Crystal, Symmetry, Method, Result
Ba₅Ti₄MoO₁₅, Cmmm, r²SCAN+U, maximum spin moment within an atomic sphere 1.09 Bohr magnetons
CmWN3, Ama2, DFT-r2SCAN, maximum spin moment within an atomic sphere 6.34 Bohr magnetons; energy of the lowest competing magnetic order relative to the lowest altermagnetic order -3.8 meV per magnetic atom
CePd₂Si, Pnma, DFT-r2SCAN, maximum spin moment within an atomic sphere 0.92 Bohr magnetons; energy of the lowest competing magnetic order relative to the lowest altermagnetic order -2.3 meV per magnetic atom
MnInGaO₄, Imma, r²SCAN+U, maximum spin moment within an atomic sphere 4.24 Bohr magnetons; energy of the lowest competing magnetic order relative to the lowest altermagnetic order -4.4 meV per magnetic atom
FeCu₄, R3̄m, DFT-r2SCAN, maximum spin moment within an atomic sphere 2.92 Bohr magnetons
Lu₂Fe₁₂P₇, P6̄, DFT-r2SCAN, maximum spin moment within an atomic sphere 2.70 Bohr magnetons
Na₃FeSe₃, P2₁/c, DFT-r2SCAN, maximum spin moment within an atomic sphere 3.49 Bohr magnetons; energy of the lowest competing magnetic order relative to the lowest altermagnetic order -168 meV per magnetic atom
NiAl2Cl8, C2/c, r²SCAN+U+rVV10, maximum spin moment within an atomic sphere 1.68 Bohr magnetons
Zr3FeC, Cmcm, DFT-r2SCAN, maximum spin moment within an atomic sphere 2.56 Bohr magnetons
Sc2FeNiC, P4/mmm, DFT-r2SCAN, maximum spin moment within an atomic sphere 1.75 Bohr magnetons
MnCrNbTe₄, Cm, DFT-r2SCAN, maximum spin moment within an atomic sphere 4.21 Bohr magnetons
NiInIO₆, P4₂nm, DFT-r2SCAN, maximum spin moment within an atomic sphere 1.65 Bohr magnetons; energy of the lowest competing magnetic order relative to the lowest altermagnetic order -15 meV per magnetic atom